compound & symmetry & system & method & remark & result \\
\hline
rhombohedral WS$_2$ & - & sheet, 1-layer slab & r²SCAN & - & electron affinity χ 3.82 eV \\
(11-20) In$_2$AlNP$_2$ surface & P3m1 & t$_{film}$ = 7.7 Å & PBEsol+D3(BJ) & doubtful: it includes the strain energy of another functional's geometry & E$_{surf}$ 1.02 J m⁻² \\
AgCuAl2 & P-6m2 & - & GGA-PBEsol & - & elastic modulus C$_{13}$ 78.08 GPa; elastic modulus C$_{33}$ 215.2 GPa; elastic modulus C$_{44}$ 38.39 GPa; ν (Hill average) 0.336; aggregate compressional wave velocity V$_P$ 5.191 km s⁻¹; v$_t$ (polycrystal) 2.580 km s⁻¹ \\
HfVS$_4$ & P2/m & - & PBE+D3(BJ) & - & magnetic moment 0.17 Bohr magnetons per atom \\
Ta$_2$NbC$_3$ & I4/mmm & nitrogen-on-carbon substitution (NC) (next to 4 Nb and 2 Ta), 1/15 substitution & GGA-PBEsol & - & lattice constant a 3.138 angstrom; c lattice constant 13.32 angstrom; mean dopant-site bond length (CN = 6) 2.252 angstrom; ΔV$_{atom}$/V$_{atom}$ -0.250 % \\
TiMoS2Se2 & P-6m2 & Sb substituting for Ti, 1 in 4 & PET-OMat-S (machine-learned potential) & doubtful: it includes the strain energy of another functional's geometry & substitutional energy 4.21 eV \\
AgBiPCl & R3m & sheet, 1-layer slab & rev-vdW-DF2 & doubtful & electron affinity χ 3.89 eV \\
TiVO$_4$ & Cmmm & - & GGA-PBEsol & - & density of states within about 0.4 eV of the Fermi energy 0.436 states/eV per atom; spin polarization near the Fermi level 90.11 %; largest on-site spin moment 0.923 μ_B \\
ordered Ta$_{0.5}$Nb$_{0.5}$C & P3m1 & lead-on-tantalum substitution (PbTa), 1/9 substitution & GGA-PBEsol & - & lattice constant a 3.050 angstrom; c lattice constant 5.742 angstrom; mean dopant-site bond length (CN = 6) 2.501 angstrom; ΔV$_{atom}$/V$_{atom}$ 1.965 % \\
(1 0 0) TiWO$_5$ surface & Pmn2$_1$ & t$_{film}$ = 3.8 Å & DFT-LDA & doubtful: it includes the strain energy of another functional's geometry & E$_{surf}$ 0.71 J m⁻² \\
AlIn$_2$GaN$_4$ & Pm & - & GFN1-xTB (tight binding) & - & volume per atom 14.9 Å³ per atom \\
(0 1 0) Si$_2$GeN$_4$ surface & P2$_1$/m & t$_{film}$ = 4.4 Å & PET-OMAD-S (machine-learned potential) & - & E$_{surf}$ 2.66 J m⁻² \\